r²SCAN predicts that a Zn atom (bonded to 4 O; 2.34 Å from the defect) at an O vacancy holding one H (charge -1; as H on metal; the missing O was bonded to 1 In and 2 Ga; nearest metals Ga at 1.5 Å, Zn at 1.6 Å, Zn at 2.3 Å, Ga at 2.5 Å and Ga at 3.0 Å) in amorphous form of InGaZnO4 (remark: not checked against measurements; a learned potential made the glass; metals trap two of the electrons, and in HSE06 such forms are almost never as stable as charge +1; without the cell's charged background, about 0.2 eV higher per unit of positive charge; with the core hole its sign may differ) has an initial-state Zn 1s binding-energy shift (relative to its element's mean in the defect-free film) of 0.65 eV and an initial-state Zn 1s binding-energy shift (relative to the same atom without the defect) of 0.27 eV.